Simulation summary

compound; system; functional; remark; surface energy (mean of both faces) [J/m2]; energy relative to the bulk monoclinic (P21/c) phase [meV per cation]; magnitude of the difference between its faces' vacuum levels [eV]
unsupported 12-cation-layer HfO₂ (110) slab cleaved from the cubic Fm-3m phase; bare, held to its symmetry; PBEsol on r²SCAN+rVV10 geometries; "not checked against measurements; keeps its phase only while its symmetry is held"; 1.5; 487.7; 0.00